Simulation summary

formula, space group, case, theory, remark, result
HfZrVS₆, "R3, #146", "atomically thin sheet, 1 layer", HSE06+D3(BJ), -, largest spin moment on one atom 1.043 μB
Hf3ZrBi2As2, P3m1, "Pb substituting for As (next to 6 Hf), 1 in 8", DFT-HSE06, -, density of states within about 0.4 eV of the Fermi level 0.285 states/eV per atom
cubic InN, -, "point defect Li_{In}, 1 in 27", MACE-MPA-0 (machine-learned potential), -, substitution energy 0.57 eV
Ag₂Cu₇Al₃, "Imm2, #44", "(010) face, 5.5 Å film", HISS, doubtful: it includes the strain energy of another functional's geometry, surface energy 1.65 J/m2
Na₂MoCl₄F₂, "C2/m, #12", -, DFT-r2SCAN, -, largest spin moment on one atom 1.694 μB
BaRuAs, P4/nmm, -, DFT-PBEsol, -, elastic constant C33 25.68 GPa; elastic constant C44 6.92 GPa; Poisson's ratio (Hill average) 0.233
InAl3B4As8, Cm, "neutral As-on-B antisite (site 2 of 4), 48-atom cell", DFT-PBEsol, -, density of states within about 0.4 eV of the Fermi level 0.143 states/eV per atom
Rh5Sn3, Cmmm, "Sb substituting for Sn (8-fold site), 1 in 12", DFT-r2SCAN, -, density of states within about 0.4 eV of the Fermi level 0.473 states/eV per atom
PdAs₂O₆, "P-31m, #162", "(11-20) face, 9.8 Å film", DFT-r2SCAN, -, electron affinity 6.37 eV
TiAl3-type VPt₃, -, "point defect Fe_{Pt} (site 2 of 2), 1 in 24", PBEsol+DMFT, -, largest lasting moment of a d shell in the paramagnet 2.435 μB; largest instantaneous moment of a d shell 2.707 μB
Zr₃C₂N, "P-3m1, #164", "(10-10) face, 8.5 Å film", DFT-r2SCAN, -, surface energy 3.81 J/m2
Mg₃BN₃, "P4/mmm, #123", "(110) face, 6.5 Å film", DFT-r2SCAN, -, surface energy 0.83 J/m2
La8GeSe7, I4/mmm, "neutral Ge-on-Se antisite (site 1 of 3), 32-atom cell", HISS, -, density of states within about 0.4 eV of the Fermi level 0.376 states/eV per atom
ordered Ta₀.₈Nb₀.₂C, "I4/m, #87", "(001) face, 8.9 Å film", DFT-r2SCAN, doubtful, density of states within about 0.2 eV of the Fermi level 0.265 states/eV per atom
BiSbSSeTe, "Pm, #6", -, HSE06+D3, -, mean distance from Sb to its nearest neighbour 2.602 Å; mean distance from Bi to its nearest neighbour 2.732 Å
HfNbMn₂, "P4/mmm, #123", "(110) face, 8.7 Å film", DFT-HSE06, -, net magnetic moment 0.93 μB/atom